one Cl₂ molecule on suspended monolayer h-BN containing an 16-atom pore of four rings fused as in pyrene, edged by 10 atoms each terminated with one H, the relaxed defect's two sides differ, and one is called the upper, dissociated | r2SCAN+rVV10 (remark: bonds of the sheet break open; the molecule pulls one of the sheet's atoms from its place; HCl comes free of the sheet; one such state, which may not be the lowest) | Bader charge of the molecule's atoms together: -1.03 e | shortest interatomic distance between the molecule's chlorine and the sheet's boron: 1.80 Å | shortest interatomic distance between the molecule's chlorine and the sheet's hydrogen: 1.28 Å | net magnetic moment: 0.00 μB